Computed values

| Formula | Theory | Remark | Result |
|---|---|---|---|
| cubic CdSe(110)/ScNiBi(110) | r2SCAN+rVV10 with HSE06 band edges | - | barrier height for holes going from CdSe to ScNiBi -1.87 eV; barrier height for electrons going from ScNiBi to CdSe -0.683 eV |
| KNdS2(10-14)/tetragonal BaTiO3(210) | r2SCAN+rVV10 with HSE06 band edges | 4f levels left out | barrier height for holes going from KNdS2 to BaTiO3 0.873 eV; barrier height for electrons going from BaTiO3 to KNdS2 0.661 eV |
| ErSb(100) on RuSi(100) | r2SCAN+rVV10 | this method failed a lab check: work of separation | work of separation (WoS) 1.97 J/m² |
| P-62m Pt2Ge(10-10) on Fm-3m TaN(100) | r2SCAN+rVV10 | - | work of separation (WoS) 2.74 J/m²; minimum distance across the interface d_min 2.46 Å; work function of Pt2Ge minus that of TaN 1.95 eV |
| Pd(111) deposited on TeO2(101) | r2SCAN+rVV10 with HSE06 band edges | this method failed a lab check: a barrier's change between two metals on one substrate | electron Schottky barrier 1.91 eV; hole Schottky barrier 2.21 eV |
| Ga on ZnS(001) | r2SCAN with HSE06 band edges | this method failed a lab check: a barrier's change between two contacts on one III–V crystal; this method failed a lab check: a barrier's change between two nitrides or other such compounds on Si or Ge | electron Schottky barrier 1.12 eV; hole Schottky barrier 2.24 eV |
| Bi2GeTe4(0001)/NaMgAs(001) | r2SCAN+rVV10 with HSE06 band edges | - | barrier height for holes going from Bi2GeTe4 to NaMgAs -0.801 eV; barrier height for electrons going from NaMgAs to Bi2GeTe4 -2.21 eV |
| Rb2HgO2(001)/cubic CuI(110) | r2SCAN+rVV10 with HSE06 band edges | - | barrier height for holes going from Rb2HgO2 to CuI 1.17 eV; barrier height for electrons going from CuI to Rb2HgO2 2.01 eV |
| Mo3Te4(10-11) on Cu(100) | r2SCAN+rVV10 | - | work of separation (WoS) 1.52 J/m²; minimum distance across the interface d_min 2.49 Å; work function of Mo3Te4 minus that of Cu 0.435 eV |
| BaS(100) on zinc-blende BN(110) | r2SCAN+rVV10 | - | work of separation (WoS) 0.458 J/m²; minimum distance across the interface d_min 2.01 Å; interface dipole -1.31 eV |
| Fm-3m CoSi2(110) on Ia-3 Dy2O3(110) | r2SCAN+rVV10 with HSE06 band edges | this method failed a lab check: a barrier's change between two metals on one substrate; 4f levels left out | electron Schottky barrier 1.59 eV; hole Schottky barrier 3.90 eV |
| GaP(110)/HfSe3(001), coincidence cell 2 | r2SCAN+rVV10 with HSE06 band edges | - | barrier height for holes going from GaP to HfSe3 0.0753 eV; barrier height for electrons going from HfSe3 to GaP 1.46 eV |
| MnGa(001) on Sm2O2S(01-11), coincidence cell 3 | r2SCAN+rVV10 | - | minimum distance across the interface d_min 2.11 Å |
| ZrS3(001) on Sc2O3(110) | r2SCAN+rVV10 | - | work of separation (WoS) 0.515 J/m²; minimum distance across the interface d_min 2.80 Å; interface dipole -0.191 eV |
| TaIr3(111) on CuAl2(110) | r2SCAN+rVV10 | - | work of separation (WoS) 4.74 J/m²; minimum distance across the interface d_min 2.48 Å; work function of TaIr3 minus that of CuAl2 0.859 eV |
| RbLaO2(0001) on cubic HfO2(111) | r2SCAN+rVV10 | - | work of separation (WoS) 0.253 J/m²; minimum distance across the interface d_min 3.32 Å; interface dipole -1.45 eV |
| Mo(110)/ZrO2(100) (polar orthorhombic hafnia structure) interface | r2SCAN+rVV10 with HSE06 band edges | - | electron Schottky barrier 1.22 eV |
| Ag(100) on MgRh2O4(100) | r2SCAN+rVV10 | this method failed a lab check: work of separation | work of separation (WoS) 1.48 J/m² |
| HfS3(001) on GaAs(110) | r2SCAN+rVV10 | - | work of separation (WoS) 0.256 J/m²; minimum distance across the interface d_min 3.38 Å; interface dipole -0.0211 eV |
| P42/mnm SnO2(100) on P4/nmm NaMgAs(001) | r2SCAN+rVV10 | - | work of separation (WoS) 0.613 J/m²; minimum distance across the interface d_min 2.28 Å; interface dipole 2.64 eV |
| AlGaN (Al fraction 0.0625)/InAlN (In fraction 0.125) heterostructure on a (0001) GaN substrate | HSE06 + SOC | this method failed a lab check: barrier for holes | barrier height for holes going from Al0.0625Ga0.9375N to In0.125Al0.875N 0.423 eV |
| Cs2PtC2(10-10)/MgBe2N2(0001) | r2SCAN+rVV10 with HSE06 band edges | - | barrier height for holes going from Cs2PtC2 to MgBe2N2 2.92 eV; barrier height for electrons going from MgBe2N2 to Cs2PtC2 -0.992 eV |
| tetragonal GeO2(110) on YCuS2(100) | r2SCAN+rVV10 | - | work of separation (WoS) 1.56 J/m²; minimum distance across the interface d_min 2.25 Å; interface dipole 0.640 eV |
| Nb2AlC(0001) on TiSi2(010) [Cmcm] | r2SCAN+rVV10 | - | work of separation (WoS) 4.70 J/m²; minimum distance across the interface d_min 2.56 Å; work function of Nb2AlC minus that of TiSi2 -0.479 eV |